Q: What does r²SCAN-D4//ωB97X-D3(BJ) give for the gas-phase ion-pair formation e⁻ + Ti(CH2SiMe3)Cl3 → TiCl3⁻ + CH2SiMe3⁺ (rearranged) + e⁻ (remark: not checked against measurements)?
A: The thermodynamic threshold (T = 0 K) is 7.19 eV.

Task: estimate the PBE0-D3(BJ)//ωB97X-D3(BJ) result for the gas-phase dissociative ionization e⁻ + GaH(PH3) → GaH + PH3⁺ + 2 e⁻ (remark: not checked against measurements).
Answer: thermodynamic threshold (T = 0 K) 10.03 eV

Q: What does PBE0-D3(BJ)//ωB97X-D3(BJ) give for the gas-phase ion-pair formation e⁻ + Cu(PH3) → Cu⁻ + PH3⁺ + e⁻ (remark: not checked against measurements)?
A: The thermodynamic threshold (T = 0 K) is 9.12 eV.

Q: What does r²SCAN-D4//ωB97X-D3(BJ) give for the gas-phase ion-pair formation e⁻ + InMe2(SiCl3) → InMe2⁺ + SiCl3⁻ + e⁻ (remark: not checked against measurements)?
A: The thermodynamic threshold (T = 0 K) is 5.77 eV.

Task: estimate the r²SCAN-D4//ωB97X-D3(BJ) result for the gas-phase dissociative ionization e⁻ + Ga(vinyl) → Ga + C2H3⁺ + 2 e⁻ (remark: not checked against measurements).
Answer: thermodynamic threshold (T = 0 K) 11.61 eV

Task: estimate the B2GP-PLYP-D3(BJ)//ωB97X-D3(BJ) result for the gas-phase dissociative electron attachment e⁻ + GeHF2Cl → GeHF2⁻ + Cl (remark: not checked against measurements).
Answer: thermodynamic threshold (T = 0 K) 1.51 eV

Task: estimate the B2GP-PLYP-D3(BJ)//ωB97X-D3(BJ) result for the gas-phase dissociative ionization e⁻ + In(O)Me → InO + CH3⁺ + 2 e⁻ (remark: not checked against measurements).
Answer: thermodynamic threshold (T = 0 K) 12.11 eV

Q: What does r²SCAN-D4//ωB97X-D3(BJ) give for the gas-phase dissociative electron attachment e⁻ + ZrCl4(NCMe) → ZrCl4⁻ + MeCN (NCMe: acetonitrile) (remark: not checked against measurements)?
A: The thermodynamic threshold (T = 0 K) is -0.81 eV.

Q: What does B2GP-PLYP-D3(BJ)//ωB97X-D3(BJ) give for the electron-induced loss of a singly charged chlorine cation from gas-phase SiHClBrI leaving neutral SiHBrI and 2 free electrons (remark: not checked against measurements)?
A: The thermodynamic threshold (T = 0 K) is 17.35 eV.

Task: estimate the CCSD(T)//ωB97X-D3(BJ) result for the gas-phase dissociative electron attachment e⁻ + AsHEt → AsH⁻ + C2H5 (remark: not checked against measurements).
Answer: thermodynamic threshold (T = 0 K) 1.31 eV

Q: What does B2GP-PLYP-D3(BJ)//ωB97X-D3(BJ) give for the reaction ScBr3(g) + e⁻ → ScBr2(g) + Br⁻(g) (remark: not checked against measurements)?
A: The thermodynamic threshold (T = 0 K) is 1.37 eV.

Q: What does B2GP-PLYP-D3(BJ)//ωB97X-D3(BJ) give for the gas-phase dissociative ionization e⁻ + AlMe(OiPr) → Al(OiPr) + CH3⁺ + 2 e⁻ (remark: not checked against measurements)?
A: The thermodynamic threshold (T = 0 K) is 11.12 eV.